With PBEsol, we obtain for HfN/10 ML AlN/GaN under −2% strain with In in channel plane 2 (remark: planes in order from the GaN) an average Φ_B of 1.44 eV, a buckling height of the least buckled nitride plane of 0.59 Å, a 2D electron gas depth of 3.52 Å and a sub-band splitting of 1.07 eV.
With r2SCAN, we obtain for hexagonal CaTc3Co3P4 (P-6m2) a net magnetic moment μ of 0.05 μ_B/atom.